{"compound": "Cu2CdP8", "space_group": "P1", "method": "r2SCAN+rVV10", "ΔE_f [eV/atom]": -0.14}
{"compound": "Sb2O2BrF", "space_group": "P-1", "method": "r2SCAN+rVV10", "ΔE_f [eV/atom]": -1.51}
{"compound": "Ba11InSb2As7", "space_group": "Iba2", "method": "r2SCAN+rVV10", "ΔE_f [eV/atom]": -1.32}
{"compound": "ScZrNb4Cu3", "space_group": "P4/nmm", "method": "r2SCAN", "ΔE_f [eV/atom]": -0.10}
{"compound": "SrPbLa2Ni2Ru2O12", "space_group": "R3", "method": "r2SCAN", "ΔE_f [eV/atom]": -2.09}
{"compound": "Rb3As9P2", "space_group": "Pbcn", "method": "r2SCAN+rVV10", "ΔE_f [eV/atom]": -0.34}
{"compound": "Zn3BeTe4", "space_group": "P-43m", "method": "r2SCAN", "ΔE_f [eV/atom]": -0.53}
{"compound": "HfOS", "space_group": "P4/nmm", "method": "r2SCAN+rVV10", "ΔE_f [eV/atom]": -2.82}
{"compound": "Lu3HfTe4", "space_group": "Pm-3m", "method": "r2SCAN+rVV10", "ΔE_f [eV/atom]": -1.00}
{"compound": "Cu3AsS3", "space_group": "R3c", "method": "r2SCAN+rVV10", "ΔE_f [eV/atom]": -0.22, "experimental value": "Cu3AsS3 (phase not stated): formation enthalpy = -163.9 kJ/mol (298 K, EMF)"}
{"compound": "CdNb6S8", "space_group": "P-3", "method": "r2SCAN", "ΔE_f [eV/atom]": -1.20}
{"compound": "Cs2Au5In8", "space_group": "P3m1", "method": "r2SCAN", "ΔE_f [eV/atom]": -0.30}
{"compound": "HgTa2O6", "space_group": "Pbcn", "method": "r2SCAN", "ΔE_f [eV/atom]": -2.48}
{"compound": "TlHoSe2", "space_group": "R-3m", "method": "r2SCAN+rVV10", "ΔE_f [eV/atom]": -1.60}
{"compound": "K2MgH4", "space_group": "I4/mmm", "method": "HSE06", "ΔE_f [eV/atom]": -0.29}
{"compound": "NaW2SbO8", "space_group": "P-1", "method": "r2SCAN+rVV10", "ΔE_f [eV/atom]": -2.14}
{"compound": "SrNd3Te4", "space_group": "R-3m", "method": "r2SCAN", "ΔE_f [eV/atom]": -1.75}
{"compound": "LiAgIn2Te4", "space_group": "I-42m", "method": "r2SCAN", "ΔE_f [eV/atom]": -0.57}
{"compound": "Ba6PtTi2O11", "space_group": "Immm", "method": "r2SCAN+rVV10", "ΔE_f [eV/atom]": -3.03}
{"compound": "LiW3O8", "space_group": "P-1", "method": "r2SCAN", "ΔE_f [eV/atom]": -2.19}
{"compound": "Ti5Cd4C3", "space_group": "R-3m", "method": "r2SCAN", "ΔE_f [eV/atom]": -0.63}
{"compound": "Li2Rh", "space_group": "I4/mcm", "method": "r2SCAN", "ΔE_f [eV/atom]": -0.06}
{"compound": "Be2Ti3O8", "space_group": "C2/m", "method": "r2SCANh", "ΔE_f [eV/atom]": -3.07}
{"compound": "CuO", "space_group": "Pnma", "method": "r2SCAN+U", "ΔE_f [eV/atom]": -0.77, "experimental value": "CuO (tenorite, C2/c): formation enthalpy = -157.3 kJ/mol (298 K)"}
{"compound": "TiVO3", "space_group": "R32", "method": "r2SCAN+U", "ΔE_f [eV/atom]": -2.88}
{"compound": "Ba2CuTaO6", "space_group": "Fm-3m", "method": "r2SCAN+U", "ΔE_f [eV/atom]": -2.66}
{"compound": "RbNaMgSb", "space_group": "P4/nmm", "method": "r2SCAN", "ΔE_f [eV/atom]": -0.45}
{"compound": "HfSnSe3", "space_group": "Pnma", "method": "r2SCAN+rVV10", "ΔE_f [eV/atom]": -1.12}
{"compound": "Li2FeF4", "space_group": "I4/mmm", "method": "r2SCAN+U", "ΔE_f [eV/atom]": -2.84}
{"compound": "Sc2BiSe", "space_group": "P63/mmc", "method": "r2SCAN", "ΔE_f [eV/atom]": -1.31}
{"compound": "Mn4FeCoAs4", "space_group": "I222", "method": "r2SCAN", "ΔE_f [eV/atom]": -0.21}
{"compound": "Ti6NbVCN7", "space_group": "R3m", "method": "r2SCAN", "ΔE_f [eV/atom]": -1.67}